Simulation summary

compound & space group & system & functional & energy of substitution [eV] \\
\hline
PuIr$_2$ & Fd$\bar{3}$m, no. 227 & La$_\text{Pu}$, 1 in 8 & DFT (PBEsol) & 0.10 \\